Within DFT (r2SCAN), a chlorine atom occupying an oxygen lattice site (ClO) (site 3 of 3) in low-temperature Li$_3$AsO$_4$ (on 1 of 16 sublattice sites) is found to have an a-axis length of 6.302 Å, a unit-cell edge length b of 5.371 Å, a lattice constant c of 5.188 Å, a mean distance between the dopant and its 4 nearest neighbours of 2.321 Å and a relative change in volume per atom of 5.933 %. Within DFT (PBE), a platinum atom occupying a manganese lattice site (PtMn) (site 1 of 2) in BiMn$_2$SbO$_6$ in R3 (on 1 of 6 sublattice sites) is found to have an a-axis length of 5.637 Å, a lattice constant c of 14.23 Å, a mean distance between the dopant and its 6 nearest neighbours of 2.064 Å and a relative change in volume per atom of 2.334 %. NiAs-type ZrTe in P6$_3$/mmc was studied in DFT (PBEsol), where its near-Fermi-level density of states (DOS, window half-width ≈ 0.4 eV) equals 0.461 states/eV per atom. ordered Cd$_{0.5}$Hg$_{0.5}$Te in P3m1 was studied in DFT (PBEsol), where its E$_{form}$ equals -0.24 eV per atom. Within DFT (PBEsol), WAl$_{12}$ (001) in Im-3 (11.4-Å-thick slab) (remark: doubtful) is found to have a near-Fermi-level density of states (DOS, window half-width ≈ 0.2 eV) of 0.435 states/eV per atom. HfZr3O8 in I-42m was studied in SevenNet-0 (machine-learned potential), where its E$_{form}$ equals -3.39 eV per atom. Within DFT (PBEsol), the (100) surface of CoPdGe2 in Pmn21 (6.8 Å film) is found to have a γ$_{surf}$ of 1.64 J/m^2. Within RPBE, cubic BAs in F-43m is found to have a theoretical minimum vertical band gap of 3.235 eV. Experiment gives it a smallest direct gap of 4.12 eV (298 K, ellipsometry).